According to r2SCAN+rVV10, polar orthorhombic (Pca21) HfO2 with Si on 3.12% of the cation sites and Ti on 3.12% of the cation sites (stress-free, one quasi-random Hf30SiTiO64 cell, single domain, axis 1 the long one and 3 along the polarization as counted from fluorite) (remark: not checked against measurements) has an elastic constant C$_{11}$ of 316 GPa, an elastic constant C$_{22}$ of 385 GPa, an elastic constant C$_{33}$ of 392 GPa, an elastic constant C$_{23}$ of 124 GPa, an elastic constant C$_{13}$ of 87 GPa and an elastic constant C$_{12}$ of 112 GPa.
According to LDA, HfO$_{2}$ (polar orthorhombic, Pca2_1) co-doped with Y on 6.25% and Si on 3.12% of cation sites, with charge-compensating vacancies on 1.56% of the O sublattice (stress-free, one quasi-random Hf29Y2SiO63 cell, single domain, axis 1 the long one and 3 along the polarization as counted from fluorite) (remark: not checked against measurements) has an elastic constant C$_{11}$ of 369 GPa, an elastic constant C$_{22}$ of 387 GPa, an elastic constant C$_{33}$ of 388 GPa, an elastic constant C$_{23}$ of 133 GPa, an elastic constant C$_{13}$ of 127 GPa and an elastic constant C$_{12}$ of 150 GPa.
At the PBEsol level, wz-AlN with Zr and compensating vacancies on 6.25% and 2.08% of the cation lattice sites, respectively ((0001) film at -2% biaxial strain, one quasi-random Al44Zr3N48 cell, single domain) (remark: not checked against measurements) shows an elastic constant C$_{11}$ of 370 GPa, an elastic constant C$_{12}$ of 163 GPa, an elastic constant C$_{13}$ of 116 GPa, an elastic constant C$_{33}$ of 321 GPa and an elastic constant C$_{44}$ of 94 GPa.
At the PBEsol level, wurtzite AlN co-doped with Zn (16.7% of cation sites) and Ti (16.7% of cation sites) ((0001) film at +1% biaxial strain, one quasi-random Al32Zn8Ti8N48 cell, single domain) (remark: not checked against measurements) shows an elastic constant C$_{11}$ of 308 GPa, an elastic constant C$_{12}$ of 130 GPa, an elastic constant C$_{13}$ of 119 GPa, an elastic constant C$_{33}$ of 245 GPa and an elastic constant C$_{44}$ of 92 GPa.
At the HSE06 level, Hf$_{0.5}$Zr$_{0.5}$O$_{2}$ (polar orthorhombic, Pca2_1) co-doped with Y on 12.5% and Ge on 6.25% of cation sites, with charge-compensating vacancies on 3.12% of the O sublattice (stress-free, one quasi-random Hf13Zr13Y4Ge2O62 cell, single domain, axis 1 the long one and 3 along the polarization as counted from fluorite) (remark: not checked against measurements) shows an elastic constant C$_{11}$ of 295 GPa, an elastic constant C$_{22}$ of 368 GPa, an elastic constant C$_{33}$ of 360 GPa, an elastic constant C$_{23}$ of 115 GPa, an elastic constant C$_{13}$ of 86 GPa and an elastic constant C$_{12}$ of 111 GPa.
At the r2SCAN level, HfO$_{2}$:Mg (Pca2₁, 6.25% cation-site substitution, 3.12% of O sites vacant for charge balance) (stress-free, one quasi-random Hf30Mg2O62 cell, single domain, axis 1 the long one and 3 along the polarization as counted from fluorite) (remark: not checked against measurements) shows an elastic constant C$_{11}$ of 361 GPa, an elastic constant C$_{22}$ of 390 GPa, an elastic constant C$_{33}$ of 403 GPa, an elastic constant C$_{23}$ of 130 GPa, an elastic constant C$_{13}$ of 107 GPa and an elastic constant C$_{12}$ of 139 GPa.
According to LDA, wurtzite AlN with 16.7% Gd on the cation sublattice ((0001) film at +3% biaxial strain, one quasi-random Al40Gd8N48 cell, single domain) (remark: not checked against measurements) has an elastic constant C$_{11}$ of 274 GPa, an elastic constant C$_{12}$ of 110 GPa, an elastic constant C$_{13}$ of 113 GPa, an elastic constant C$_{33}$ of 237 GPa and an elastic constant C$_{44}$ of 102 GPa.
At the r2SCAN level, polar orthorhombic (Pca21) Hf0.5Zr0.5O2 ((111) film at +3% biaxial strain, one quasi-random Hf16Zr16O64 cell, single domain, axis 1 the long one and 3 along the polarization as counted from fluorite) (remark: not checked against measurements) shows an elastic constant C$_{11}$ of 178 GPa, an elastic constant C$_{22}$ of 353 GPa, an elastic constant C$_{33}$ of 359 GPa, an elastic constant C$_{23}$ of 93 GPa, an elastic constant C$_{13}$ of 25 GPa and an elastic constant C$_{12}$ of 45 GPa.
At the r2SCAN+rVV10 level, HfO$_{2}$ (polar orthorhombic, Pca2_1) co-doped with La on 3.12% and Sc on 3.12% of cation sites, with charge-compensating vacancies on 1.56% of the O sublattice (stress-free, one quasi-random Hf30LaScO63 cell, single domain, axis 1 the long one and 3 along the polarization as counted from fluorite) (remark: not checked against measurements) shows an elastic constant C$_{11}$ of 390 GPa, an elastic constant C$_{22}$ of 386 GPa, an elastic constant C$_{33}$ of 386 GPa, an elastic constant C$_{23}$ of 124 GPa, an elastic constant C$_{13}$ of 116 GPa and an elastic constant C$_{12}$ of 148 GPa.
At the LDA level, wurtzite AlN with 16.7% Y on the cation sublattice ((0001) film at +1% biaxial strain, one quasi-random Al40Y8N48 cell, single domain) (remark: not checked against measurements) shows an elastic constant C$_{11}$ of 302 GPa, an elastic constant C$_{12}$ of 135 GPa, an elastic constant C$_{13}$ of 121 GPa, an elastic constant C$_{33}$ of 260 GPa and an elastic constant C$_{44}$ of 98 GPa.
At the LDA level, wurtzite ZnO co-doped with Na (4.17% of cation sites) and Sc (4.17% of cation sites) (stress-free, one quasi-random Zn44Na2Sc2O48 cell, single domain) (remark: not checked against measurements) shows an elastic constant C$_{11}$ of 210 GPa, an elastic constant C$_{12}$ of 133 GPa, an elastic constant C$_{13}$ of 119 GPa, an elastic constant C$_{33}$ of 209 GPa and an elastic constant C$_{44}$ of 36 GPa.
At the LDA level, wurtzite GaN co-doped with Mg (4.17% of cation sites) and Si (4.17% of cation sites) (stress-free, one quasi-random Ga44Mg2Si2N48 cell, single domain) (remark: not checked against measurements) shows an elastic constant C$_{11}$ of 361 GPa, an elastic constant C$_{12}$ of 137 GPa, an elastic constant C$_{13}$ of 101 GPa, an elastic constant C$_{33}$ of 400 GPa and an elastic constant C$_{44}$ of 95 GPa.
According to HSE06, wurtzite AlN co-doped with Be (8.33% of cation sites) and Hf (8.33% of cation sites) (stress-free, one quasi-random Al40Be4Hf4N48 cell, single domain) (remark: not checked against measurements) has an elastic constant C$_{11}$ of 368 GPa, an elastic constant C$_{12}$ of 141 GPa, an elastic constant C$_{13}$ of 120 GPa, an elastic constant C$_{33}$ of 303 GPa and an elastic constant C$_{44}$ of 113 GPa.
At the r2SCAN level, wurtzite Zn$_{0.67}$Mg$_{0.33}$O with 4.17% Sr on the cation sublattice (stress-free, one quasi-random Zn30Mg16Sr2O48 cell, single domain) (remark: not checked against measurements) shows an elastic constant C$_{11}$ of 195 GPa, an elastic constant C$_{12}$ of 115 GPa, an elastic constant C$_{13}$ of 102 GPa, an elastic constant C$_{33}$ of 180 GPa and an elastic constant C$_{44}$ of 41 GPa.
At the r2SCAN+rVV10 level, wurtzite AlN co-doped with Ca (8.33% of cation sites) and Hf (8.33% of cation sites) ((0001) film at -3% biaxial strain, one quasi-random Al40Ca4Hf4N48 cell, single domain) (remark: not checked against measurements) shows an elastic constant C$_{11}$ of 368 GPa, an elastic constant C$_{12}$ of 171 GPa, an elastic constant C$_{13}$ of 124 GPa, an elastic constant C$_{33}$ of 364 GPa and an elastic constant C$_{44}$ of 83 GPa.
According to PBEsol, polar orthorhombic (Pca21) ZrO2 with Ga on 6.25% of the cation sites and compensating vacancies on 1.56% of the O sites ((111) film at +2% biaxial strain, one quasi-random Zr30Ga2O63 cell, single domain, axis 1 the long one and 3 along the polarization as counted from fluorite) (remark: not checked against measurements) has an elastic constant C$_{11}$ of 254 GPa, an elastic constant C$_{22}$ of 328 GPa, an elastic constant C$_{33}$ of 355 GPa, an elastic constant C$_{23}$ of 109 GPa, an elastic constant C$_{13}$ of 73 GPa and an elastic constant C$_{12}$ of 83 GPa.